Computed values

Calculations on an O atom (neighbours Zn at 2.03 Å (which has 4 O), In at 2.15 Å (5 O), In at 2.21 Å (5 O), In at 2.28 Å (6 O); 2.7 Å from the defect) at an O vacancy (charge 0; the missing O was bonded to 1 In and 3 Zn; nearest metals Zn at 1.7 Å, Zn at 1.8 Å, Zn at 2.1 Å, In at 2.2 Å and Zn at 2.9 Å) in amorphous indium-zinc oxide (1:5 In:Zn) (spectral broadening 1 eV, measured ZnO peak used as the energy calibration standard) with LAK with a full core hole on r2SCAN geometries (remark: such values missed their lab check; a learned potential made the glass; it may ionize in a larger cell) yield an O K-edge absorption threshold (taken at a cross-section of 0.25 Mb) of 531.23 eV, an O K-edge XAS centroid (528–548 eV) of 538.16 eV, an O K-edge XAS peak position (1st of 3 peaks) of 532.5 eV, a photon energy of O K-edge absorption peak 2 of 3 of 537.8 eV and an E_peak (O K-edge absorption, peak 3 of 3) of 542.2 eV.

Calculations on the reaction Si3H8(g) → Si3H7* + H* (dissociative adsorption; Si3H7 goes to the Si rest atom and H to the Si adatom) at an adatom and the nearest rest atom (bare Si and bare Si) on clean Si(111)-2×2 with adatoms (1.54 nm² cell) with rev-vdW-DF2//r2SCAN+rVV10 (remark: not checked against measurements) yield an adsorption energy before reaction (negative if bound) of -0.51 eV and a ΔE_rxn from the separated reactants to the product of -2.05 eV.

Calculations on SiH3N(CH3)2* dissociation to SiH2N(CH3)2* + H* over Si-precovered, Si-terminated NbSi2(10-12) (13.7 adatoms/nm²) (periodic surface cell of 1.53 square nanometres) with RPBE//rev-vdW-DF2 (remark: the surface itself rearranges; the layer has a lower arrangement that the search missed; the barrier may be too high, as the path starts above the reactants' lowest state) yield a forward activation barrier from the adsorbed reactant of 0.73 eV.

Calculations on a substitutional beryllium impurity at the boron site complexed with a substitutional beryllium impurity at the boron site in h-BN (at the measured lattice, charge -1, spin 1/2, about C2 symmetry, nucleus: B with 3 N at 1.41 to 1.47 Å, 3.86 Å from the atom with the most spin, mean of 2 alike) with HSE06 (remark: in a test radical the isotropic part was over 25% off the all-electron value) yield a principal ¹¹B hyperfine coupling constant of smallest magnitude of 1.10 MHz, a boron-11 HFC principal value (second largest in magnitude) of 1.54 MHz, a principal ¹¹B hyperfine coupling constant with the largest absolute value of 4.35 MHz and a core polarisation term of the ¹¹B isotropic HFCC of -0.20 MHz.

With r2SCAN ΔSCF on r2SCAN+rVV10 geometries, we obtain for a surface O atom (bonded to H and Ga, and to Ti of the adsorbate; donating an H bond to O; 1.4 Å below the adsorbate-free surface's top heavy atom) beside the adsorbed product of the step O-Ti(OiPr)3* + H2O → O-Ti(OH)(OiPr)2* + iPrOH (earlier: Ti(OiPr)4 binds at O-H and loses OiPr as iPrOH) on amorphous InGaZnO4 with 6.9 OH groups/nm² (adsorption density 0.86 nm⁻²) (remark: its lab check passed, but had no case like this; one small patch, and a learned potential made the glass; the surface is metastable, as it has a lower form; the product may have lower forms) a BE(O 1s) relative to E_vac of the surface prior to adsorption (single-line experimental calibration) of 536.17 eV, a XPS chemical shift of O 1s from the substrate component of 1.62 eV, an initial-state contribution to the O 1s core-level shift relative to the substrate peak of 0.60 eV and a final-state term of ΔEB(O 1s) relative to the substrate peak of 1.02 eV.

Calculations on Lu on Hf's site next to Ta on Hf's site in monoclinic HfO2 (space group P21/c) (charge -1, spin 1/2, about C1 symmetry, nucleus: Lu with 7 O at 2.15 to 2.35 Å, part of the defect, 3.3 Å from the atom with the most spin) with r2SCAN on HSE06 geometries yield a ∫(ρ↑ − ρ↓) dV over the atom's Voronoi cell of 0.001 electrons.

With detailed balance with unit sticking on RPBE//rev-vdW-DF2, we obtain for AlH2(EtCp) adsorbed on Al-terminated NiAl(100) (remark: the same calculation in rev-vdW-DF2 missed its lab check on binding energies; an adsorbate's ring lies on the surface, and has nearly left its metal) a log10(k_des/s⁻¹) at 200 °C of 1.0, a log10(k_des/s⁻¹) at 300 °C of 4.4 and a log10(k_des/s⁻¹) at 400 °C of 6.8.

With r2SCAN, we obtain for an O atom (bonded to 2 In and 1 Ga; 3.81 Å from the defect) at interstitial H (charge -1; as a hydroxyl; nearest metals Ga at 2.5 Å, In at 2.7 Å, Ga at 2.8 Å, Ga at 3.0 Å and In at 3.1 Å) in amorphous indium-gallium oxide (1:2 In:Ga) (remark: such values missed their lab check; a learned potential made the glass; metals trap two of the electrons, and in HSE06 such forms are almost never as stable as charge +1) a ¹⁷O NMR quadrupolar coupling parameter C_Q of 5.32 MHz and an electric-field-gradient (EFG) asymmetry η of 0.12.

Calculations on a bilayer of SnSSe (S-Sn-Se from the bottom) on GaSe in AbbA AbC stacking (stacking written from the bottom layer up, anion sites capitalized, lattice mismatch fully accommodated by strain) with HSE06-D3(BJ) on r2SCAN+rVV10 geometries (remark: not checked against measurements; sensitive to the layer spacing, which this method didn't relax) yield an E − E(AbbA BcA) of 117.54 meV per unit cell.

With ωB97M-V//ωB97X-D3(BJ), we obtain for the gas-phase protolysis SiF3OCH3 + CH3OH → SiF2(OCH3)2 + HF an Eckart tunnelling correction κ for the highest-energy TS at 100 °C of 1.4, an Eckart tunnelling correction κ for the highest-energy TS at 200 °C of 1.2, an Eckart tunnelling correction κ for the highest-energy TS at 300 °C of 1.1 and an Eckart tunnelling correction κ for the highest-energy TS at 400 °C of 1.1.

Calculations on a single Sn adatom at a close-packed step of Nb(110) with transition-state theory on r2SCAN+rVV10 with PBEsol's prefactor (remark: this method missed its lab check on barriers; the program warned about an electronic state; the slab's magnetism may be an artefact; the prefactor is assumed, and may be tenfold off) yield an exchange rate per path for step descent at 25 °C of 730000 s⁻¹, an exchange rate per path for step descent at 100 °C of 1.3e+07 s⁻¹, an exchange rate per path for step descent at 250 °C of 3.7e+08 s⁻¹ and an exchange rate per path for step descent at 400 °C of 2.3e+09 s⁻¹.

Calculations on a substitutional lanthanum impurity at the zirconium site complexed with a missing oxygen atom in HfZrO4 (space group Pc, monoclinic) (1Hf+2Zr-coordinated O site (mean 2.11 Å), net spin polarization 1 μB in the 0 charge state and 0 μB in the -1 charge state) with HISS (remark: this method missed its lab check) yield a charge-state transition level (1-/0) referenced to the VBM of 5.23 eV and a charge-state transition level (1-/0) under the CBM of 1.26 eV.

With optB88-vdW on rev-vdW-DF2 geometries, we obtain for an ordered monolayer of the sulfonic acid C4H10O3S (R-SO3H → RSO3* + ½ H2, R = butyl) on pristine Au(111) (remark: not checked against measurements; without the herringbone reconstruction; a small difference, which magnifies errors) a reaction energy ΔEr per molecule inserted into the monolayer (from 3.43 to 3.92 molecules/nm², negative if downhill) of -1.1 eV and a reaction energy ΔEr per molecule inserted into the monolayer (from 3.92 to 4.58 molecules/nm², negative if downhill) of -0.8 eV.

With r2SCAN+rVV10, we obtain for α-quartz SiO2(10-10) with 7.6 vicinal silanols per nm², after adsorbing 3.1 HCl per nm² (1.31 nm² cell) a vacuum level offset between the modified and unmodified surfaces (modified minus unmodified), referenced to the bulk-like region of the slab of 0.15 eV.

Calculations on an O atom (of a hydroxyl; neighbours Ga at 1.93 Å (which has 4 O), Ga at 2.03 Å (5 O), In at 2.46 Å (6 O); H at 0.997 Å; 1.0 Å from the defect) at interstitial H (charge +1; as a hydroxyl; nearest metals Ga at 2.5 Å, In at 2.6 Å, Ga at 2.6 Å, Ga at 2.7 Å and In at 2.8 Å) in amorphous indium-gallium oxide (1:5 In:Ga) (spectral broadening 1 eV, measured ZnO peak used as the energy calibration standard) with LAK with a full core hole on r2SCAN geometries (remark: not checked against measurements; a learned potential made the glass) yield an O K-edge σ_abs at peak 1 of 2 of 1.07 Mb and an O K-edge XANES peak height (absolute cross section, 2nd of 2 peaks) of 1.44 Mb.

With r2SCAN+rVV10, we obtain for Cd adatom on a free-standing GaS monolayer containing a single top-layer S vacancy (adatom arriving from the upper side, at its relaxed position) (remark: this method missed its lab check) a z − z_mid, with z_mid the mid-plane of the sheet of 4.63 Å.

Calculations on a substitutional antimony impurity at the indium site in InAlP2 (space group P-4m2, tetragonal) with DD-RSH-CAM (remark: a charge may not be stable) yield a minimum stable charge q_min of -2 e.

With r2SCAN + spin-orbit coupling, we obtain for Lu2Au2In (space group P4/mbm) (remark: not checked against measurements; the lattice has imaginary phonons at 295 K in one or more functionals) an areal ballistic conductance for transport normal to the (001) plane of 0.630 ×10¹⁵ S/m², an areal ballistic conductance for transport normal to the (100) plane of 0.269 ×10¹⁵ S/m², an areal ballistic conductance for transport normal to the (110) plane of 0.260 ×10¹⁵ S/m², an areal ballistic conductance for transport normal to the (101) plane of 0.599 ×10¹⁵ S/m², an areal ballistic conductance for transport normal to the (111) plane of 0.573 ×10¹⁵ S/m² and an orientation-averaged ballistic conductance per unit area of 0.438 ×10¹⁵ S/m².

Calculations on an N atom (in N2, which has no bond to the surface; bonded to N; one of 2 alike) of reacted N2O (split into N2 (with no bond to the surface) and O (on P)) on bare InP(110) surface (adsorption density 0.68 nm⁻²) with r2SCAN on r2SCAN+rVV10 geometries (remark: other products may be lower) yield a Bader effective charge of nitrogen in the ground state of 0.35 e.

With r2SCAN, we obtain for an In atom (bonded to 5 O; to 6 O without the defect; 2.55 Å from the defect) at an O vacancy holding two H (charge 0; as two H on metals; the missing O was bonded to 2 In and 2 Ga; nearest metals Ga at 1.8 Å, In at 2.3 Å, Ga at 2.5 Å, In at 2.6 Å and Ga at 3.5 Å) in amorphous indium-gallium oxide (3:1 In:Ga) (remark: not checked against measurements; a learned potential made the glass; with the core hole its sign may differ) an initial-state chemical shift of the In 1s binding energy from its mean in the defect-free film of 0.20 eV and an initial-state In 1s core-level binding energy shift relative to the same atom in the defect-free structure of 0.28 eV.

Calculations on a substitutional iridium impurity at the aluminum site in GaAl7N8 (space group Cm, monoclinic) (alloy with ordered site occupancy, 4b crystallographic site with 4 adjacent nitrogen atoms, 1.89 Å away on average) with DD-RSH-CAM (remark: spin-orbit coupling matters here, and is left out; less sure for a partly filled d or f shell) yield a charge-state transition level (1+/2+) referenced to the VBM of 1.95 eV, a charge-state transition level (1+/2+) under the CBM of 4.04 eV, a charge-state transition level (0/1+) referenced to the VBM of 2.61 eV, a charge-state transition level (0/1+) under the CBM of 3.38 eV, a charge-state transition level (1-/0) referenced to the VBM of 3.56 eV and a charge-state transition level (1-/0) under the CBM of 2.43 eV.

Calculations on Ti(CH3CH(CH3)O)4 adsorbed on Si-terminated C54-TiSi2(111) precovered with 4.4 I per nm² (periodic surface cell of 1.82 square nanometres) with r2SCAN+rVV10//rev-vdW-DF2 (remark: the same calculation in rev-vdW-DF2 missed its lab check on clean surfaces) yield an adsorption energy (negative values indicate binding) of -0.83 eV.

With PBE0-D3(BJ)//ωB97X-D3(BJ), we obtain for the gas-phase insertion WH2Cp2 + SiF2 → WH(SiHF2)Cp2 (remark: the same calculation in ωB97M-V missed its lab check on activation energies) an activation enthalpy at 298 K relative to the separated reactants on the singlet surface of 70.5 kJ mol⁻¹.

With r2SCAN, we obtain for a substitutional manganese impurity at the gallium site complexed with a substitutional tin impurity at the gallium site in wurtzite GaN (minimum-energy configuration at every charge state) (remark: the pair may not be bound; not checked against measurements) a trace of the relaxation volume tensor for q = +2, EF at the VBM of 7.8 Å^3, a relaxation volume in charge state +2 with the Fermi level at the conduction band minimum of 19.2 Å^3, a strain derivative of the defect formation energy, dE_f/dε, for biaxial tension in the (001) plane, q = +2, EF at the VBM of -229 meV/%, a strain sensitivity of the defect formation energy under [100] uniaxial tensile stress, signed minimum over orientations (q = +2, Fermi level at VBM) of -105 meV/% and a max. dE_f/dε over orientations (uniaxial stress ∥ [100], tensile ε > 0, q = +2, EF = E_VBM) of -54 meV/%.

Calculations on a Zn atom (neighbours O at 1.88, 1.89 and 1.90 Å; nearest metal Zn at 2.80 Å; 2.51 Å from the defect) at an O vacancy (charge +2; the missing O was bonded to 2 Ga and 1 Zn; nearest metals Zn at 2.5 Å, Ga at 2.9 Å, Ga at 2.9 Å, Zn at 2.9 Å and Ga at 3.1 Å) in amorphous gallium-zinc oxide (1:1 Ga:Zn) with r2SCAN (remark: not checked against measurements; a learned potential made the glass; includes a lasting rearrangement of the glass; without the cell's charged background, about 0.2 eV higher per unit of positive charge; with the core hole its sign may differ) yield an initial-state chemical shift of the Zn 1s binding energy from its mean in the defect-free film of 1.12 eV and an initial-state Zn 1s core-level binding energy shift relative to the same atom in the defect-free structure of 0.94 eV.

With r2SCAN, we obtain for an O atom (bonded to 2 In and 2 Zn at 2.02 to 2.10 Å) in amorphous In-Ga-Zn oxide (In:Ga:Zn = 3:1:1) (defect-free, quenched sample 5) (remark: such values missed their lab check; a learned potential made the glass) a ¹⁷O NMR quadrupolar coupling parameter C_Q of 2.21 MHz and an electric-field-gradient (EFG) asymmetry η of 0.85.

Calculations on gaseous Zr(NMe2)(OH)3 (name: (dimethylamido)trihydroxozirconium) with binary-encounter-Bethe (BEB) theory on G0W0 levels//ωB97X-D3(BJ) (remark: not checked against measurements) yield a σ_ion (total, electron impact, 10 eV) of 0.304 Å², a σ_ion (total, electron impact, 12 eV) of 0.894 Å², a σ_ion (total, electron impact, 15 eV) of 2.99 Å², a σ_ion (total, electron impact, 20 eV) of 7.20 Å², a σ_ion (total, electron impact, 30 eV) of 13.1 Å² and a σ_ion (total, electron impact, 50 eV) of 18.4 Å².

Calculations on Ga_Al near the Al2O3/GaN(0001) interface (4.8 Å deep in a-Al2O3 on Ga-face GaN (0001), interface 1, 4 O neighbours) with HSE06 (remark: one site in one model; one charge is only metastable; the glass itself may hold the carrier; this method missed its lab check; includes rebonding) yield a vertical charge transition level above the GaN VBM (charge -1 → 0) of 1.51 eV, an ionic relaxation energy in charge state 0 after a vertical transition from charge state -1 of 2.39 eV and a ΔQ (0/-1) of 6.0 amu^½ Å.

With r2SCAN+rVV10//rev-vdW-DF2, we obtain for CH3O adsorbed on Mo(321) precovered with 1.8 acac per nm² (1.67 nm² cell, acac: acetylacetonate) (remark: the same calculation in rev-vdW-DF2 missed its lab check on clean surfaces; the layer has a lower arrangement that the search missed; the clean surface's cell may differ in width) an adsorption energy relative to that on the clean surface (positive = destabilized) of -0.02 eV.

Calculations on Ni on Ti's site in tetragonal SrTiO3 (space group I4/mcm) (charge -2, spin 1, about C4h symmetry, nucleus: Ti with 6 O at 1.82 to 2.05 Å, 3.85 Å from the atom with the most spin, mean of 6 alike) with r2SCAN on HSE06 geometries (remark: some of the distortion may be the host's own) yield a ∫(ρ↑ − ρ↓) dV over the atom's Voronoi cell of 0.011 electrons.

With TASK, we obtain for a Si vacancy near the SiO2 interface with fully relaxed (001)-oriented Si0.25Ge0.75 (1.0 Å into the Si0.25Ge0.75 from interface 1, at a site bonded to 1 Ge + 1 O + 2 Si) (remark: one site in one model; a nearby site is lower; a lower state of another sort isn't counted; includes a wider rearrangement of the stack; its rebonding leaves an atom further out short of a bond; the same calculation in HSE06 missed its lab check) a Fermi level position above the Si0.25Ge0.75 VBM where the stable charge state changes between 0 and -1 of 0.04 eV.

Calculations on cleavage of fluorine from surface-bound MoF2, with MoF and F both staying adsorbed, on Mo5Si3(110) terminated by silicon with r2SCAN+rVV10//rev-vdW-DF2 (remark: the same calculation in rev-vdW-DF2 missed its lab check; no saddle, as the path falls straight to the products) yield a ΔE_max of the proposed path vs. adsorbed reactant of 0.03 eV.